Simulation summary

Within HSEsol, the neutral Bi_As defect in Y₃As₂Bi in P3̄m1, trigonal (supercell of 24 atoms) is found to have a DOS near EF (about ±0.4 eV) of 0.134 states/eV per atom.
Within optB86b-vdW, the neutral V_Hf defect in Hf₂Zr₂Al₃ in Cmmm, orthorhombic (supercell of 28 atoms) is found to have a DOS near EF (about ±0.4 eV) of 0.709 states/eV per atom.
Within LDA, MoV3S8 in P1 is found to have a DOS near EF (about ±0.4 eV) of 0.542 states/eV per atom, an electron spin polarization in an energy window around EF of -10.24 % and a maximum spin magnetic moment on a single atom of 0.883 μB.
Within HSE06, the Zr_Ta defect (next to 8 Ta) in Ta₈Pt in Fmmm, orthorhombic (1 out of 32) is found to have a DOS near EF (about ±0.4 eV) of 0.709 states/eV per atom.
Sn₅Ge₂Si₅ in P3m1, trigonal was studied in HISS, where its DOS near EF (about ±0.4 eV) equals 0.023 states/eV per atom.
Hf₂CN in I4₁/amd, tetragonal was studied in r²SCAN+D3(BJ), where its DOS near EF (about ±0.4 eV) equals 0.207 states/eV per atom.
Within LDA, the As_P defect (9-fold site) in MgCo₆P₄ in P6̄m2, hexagonal (1 out of 12) is found to have a DOS near EF (about ±0.4 eV) of 0.600 states/eV per atom.
Zr substituting for Ta in TaCo5 in Cmmm (1 in 6) was studied in r²SCAN+rVV10, where its DOS near EF (about ±0.4 eV) equals 0.706 states/eV per atom, its electron spin polarization in an energy window around EF equals -55.77 %, its cell spin magnetic moment equals 38.99 μB and its maximum spin magnetic moment on a single atom equals 1.765 μB.
V₄Cr₃Ru in Pmmm, orthorhombic was studied in AM05, where its DOS near EF (about ±0.4 eV) equals 0.688 states/eV per atom.
ScRhAu₂ in I4̄m2, tetragonal was studied in HSE06, where its DOS near EF (about ±0.4 eV) equals 0.321 states/eV per atom.
Sc₂SbBi in P6₃/mmc, hexagonal was studied in optB86b-vdW, where its DOS near EF (about ±0.4 eV) equals 0.294 states/eV per atom.
The Al_Fe defect in Heusler FeCo₂Ge in Fm3̄m, cubic (1 out of 8) was studied in r2SCAN, where its DOS near EF (about ±0.4 eV) equals 0.214 states/eV per atom, its cell spin magnetic moment equals 43 μB and its maximum spin magnetic moment on a single atom equals 3.083 μB.
Ti substituting for Y (site 2 of 2) in YSi3 in I4/mmm (12.5% Ti) was studied in PBEsol, where its DOS near EF (about ±0.4 eV) equals 0.415 states/eV per atom.
Within PBEsol, the Cu_Ni defect (site 1 of 3) in Ni₅AuAgIn₅ in Cm, monoclinic (1 out of 15) is found to have a DOS near EF (about ±0.4 eV) of 0.500 states/eV per atom.
Ag₂Al in Cm, monoclinic was studied in r2SCAN, where its DOS near EF (about ±0.4 eV) equals 0.261 states/eV per atom.
The neutral Oᵢ defect in Hf₅S₂Se₆Te₂ in P3m1, trigonal (supercell of 45 atoms) was studied in HSE06+D3(BJ) (remark: doubtful: the average over energy may be far from the value at the Fermi level itself, and can even change the other way), where its DOS near EF (about ±0.4 eV) equals 0.116 states/eV per atom.
Cr3Si-type V₃As was studied in LDA, where its DOS near EF (about ±0.4 eV) equals 0.840 states/eV per atom.
A neutral H interstitial in ZrCo3Si2 in C2/m (36-atom cell) was studied in r2SCAN, where its DOS near EF (about ±0.4 eV) equals 0.589 states/eV per atom.
Within PBEsol, Ti substituting for Ni in Ni3Si in Pm-3m (1 in 24) is found to have a DOS near EF (about ±0.4 eV) of 0.590 states/eV per atom.
The Zr_Ti defect (site 1 of 2) in Ti₂NbMo₃N₆ in R3, rhombohedral (1 out of 8) was studied in PBEsol, where its DOS near EF (about ±0.4 eV) equals 0.344 states/eV per atom.
Within r2SCAN, Hf₂V₃Rh in R3̄m, rhombohedral (remark: doubtful: the average over energy may be far from the value at the Fermi level itself, and can even change the other way) is found to have a DOS near EF (about ±0.4 eV) of 0.789 states/eV per atom.
Within optB88-vdW, the neutral As_Pd defect in Sr₃Pd₂As₃ in P2₁/m, monoclinic (supercell of 32 atoms) is found to have a DOS near EF (about ±0.4 eV) of 0.333 states/eV per atom.
The neutral Sc_Pd defect (13-fold site) in ScPd₆Sn₂ in P6̄2m, hexagonal (supercell of 27 atoms) was studied in r2SCAN, where its DOS near EF (about ±0.4 eV) equals 0.309 states/eV per atom.
The Ga_Zn defect in Y₂CuZnAs₂O₂ in P4̄m2, tetragonal (1 out of 4) was studied in vdW-DF2, where its DOS near EF (about ±0.4 eV) equals 0.188 states/eV per atom.